At the r²SCAN level, Cl10PtSc6 in P-1 shows a total magnetic moment per atom of 0.00 μB/atom.